Calculated properties

C₄H₂N₄S₄ [C2/c], at p = 1.5 GPa
functional: DFT-LDA
m_h* (harmonic average over directions): 2.698 m₀

Pb₂CaTe₃ [Immm], uniaxially strained by +1% along [010]
functional: r2SCAN meta-GGA
m_h* (harmonic average over directions): 0.184 m₀
energy relative to the unstrained structure: 1.043 meV/atom
axial stress under uniaxial loading (tensile positive): 0.983 GPa

double perovskite YBa₂SbO₆, +4.5% shear deformation between [110] and [001]
functional: DFT (PBEsol)
m_h* (harmonic average over directions): 1.349 m₀
energy relative to the unstrained structure: 6.947 meV/atom
σ_shear: 3.343 GPa

antimonselite (Sb₂Se₃)
functional: r2SCAN+D3(BJ)
m_h* (harmonic average over directions): 0.540 m₀

CuGaSeS [P-4]
functional: DFT (PBEsol)
m_h* (harmonic average over directions): 0.250 m₀

CaBi2TiO6 [R3], at 8 GPa
functional: r2SCAN meta-GGA
remark: doubtful
m_h* (harmonic average over directions): 1.831 m₀

BeCaSrP₂ [Cmc2₁]
functional: r2SCAN meta-GGA
m_h* (harmonic average over directions): 0.422 m₀

CrInCs₂Br₆ [Fm3̄m]
functional: DFT-LDA
remark: not the ground state
m_h* (harmonic average over directions): 0.352 m₀
largest local magnetic moment (spin contribution): 2.741 μB

Mg₂Ge₂Sb₃P [C2]
functional: r2SCAN meta-GGA
m_h* (harmonic average over directions): 0.168 m₀

LiO₂Cl [Cmcm]
functional: DFT (PBEsol)
remark: doubtful
m_h* (harmonic average over directions): 5.073 m₀

CuNCO [P21/m], +0.75% biaxial strain in the (001) plane
functional: r2SCAN+D3(BJ)
remark: doubtful
m_h* (harmonic average over directions): 1.593 m₀

ZnCd₅SSe₅ [P3m1], under biaxial strain of -1% in the (0001) plane
functional: r2SCAN meta-GGA
m_h* (harmonic average over directions): 0.297 m₀
energy relative to the unstrained structure: 1.717 meV/atom
half-trace of the in-plane stress tensor (compression negative): -0.865 GPa

tetragonal scheelite NbLuO₄
functional: SCAN
m_h* (harmonic average over directions): 2.075 m₀

10H-ZnS [P63mc]
functional: r2SCAN meta-GGA
m_h* (harmonic average over directions): 0.441 m₀
experiment: ZnS (phase not stated): hole mass = 0.58 m_e (300 K, zincblende and wurtzite not distinguished)

C₂H₆N₁₀S₂ [P1̄]
functional: PBEsol+D3
m_h* (harmonic average over directions): 1.272 m₀

dolomite MgCaC₂O₆, uniaxially strained by +1.6% along [112̄0]
functional: optB88-vdW
remark: doubtful
m_h* (harmonic average over directions): 3.853 m₀

SrCdW2O8 [I-4]
functional: GAM
m_h* (harmonic average over directions): 2.771 m₀

ScLaMgO₄ [Aem2], fixed MgLaLuO₄ cell
functional: SCAN
remark: doubtful
m_h* (harmonic average over directions): 2.429 m₀

C21H12OTe2 [P2/c]
functional: rVV10
m_h* (harmonic average over directions): 1.048 m₀

ZnMgSeTe [R3m]
functional: WC
m_h* (harmonic average over directions): 0.282 m₀

BiLiBa [P6₃/mmc], +1.8% shear deformation between [0001] and [11̄00]
functional: DFT-LDA
m_h* (harmonic average over directions): 0.124 m₀

NiSrBr₆ [R3̄]
functional: r2SCAN meta-GGA
remark: doubtful
m_h* (harmonic average over directions): 2.329 m₀

SnZnNa₂Se₄ [I4̄2m]
functional: revTPSS
m_h* (harmonic average over directions): 0.610 m₀

C₃H₅N₉ [P1̄]
functional: r2SCAN+D3(BJ)
remark: doubtful
m_h* (harmonic average over directions): 5.383 m₀